r2SCAN predicts that CuCr5S8 (F-43m) has an interband ε2 (0.5 eV) of 20, an interband ε2 (0.75 eV) of 8.4, an interband ε2 (1 eV) of 4.6, an interband ε2 (1.25 eV) of 3.4, an interband ε2 (1.5 eV) of 3.9 and an interband ε2 (2 eV) of 6.0.

r2SCAN gives Sc3MgAg2 (P4/mmm, no. 123) a formation energy of -0.18 eV/atom.

r2SCAN shifted to the HSE06 gap gives LaNdN2 (R-3m, no. 166) a refractive index at 589 nm (across c) of 2.65 and a refractive index at 589 nm (along c) of 2.66.

r2SCAN shifted to the HSE06 gap predicts that AcCO (C2/m) has an onset of direct absorption at 1 per μm of 4.98 eV, a theoretical onset above band gap of 0.38 eV, an onset of direct absorption at 10 per μm of 5.31 eV, a direct absorption at 589 nm of 0.00 per μm and an efficiency of an ideal solar cell 0.5 μm thick by direct absorption of 0.0 %.

r2SCAN+rVV10 predicts that ordered In0.75Ga0.25Sb (I-42m, no. 121) has a bulk over shear modulus of 1.93, a longitudinal sound speed of 3.79 km/s, a transverse sound speed of 2.10 km/s, a mean sound speed of 2.33 km/s, a Debye temperature of 217 K and a minimum lattice thermal conductivity of 0.43 W/(m K).

r2SCAN predicts that monoclinic CaGa2O4 has a mean Bader basin volume (Ca) of 12.5 Å³, a mean Bader basin volume (Ga) of 8.8 Å³ and a mean Bader basin volume (O) of 15.6 Å³.

r2SCAN gives RbLi6TaO6 (R-3m, no. 166) an electron density of states mass of 5.8 m_e, an effective density of conduction states at 300 K of 3.5e+20 per cm³, a distance to the next conduction band of 0.16 eV, a hole mass of 2.0 m_e, a hole density of states mass of 2.1 m_e and an effective density of valence states at 300 K of 7.9e+19 per cm³.

r2SCAN+rVV10 gives VTeSe (C2/m, no. 12) a sizes of spin moments (with spin-orbit coupling, V) of 1.40 μB and a sizes of spin moments (with spin-orbit coupling, Te) of 0.15 μB.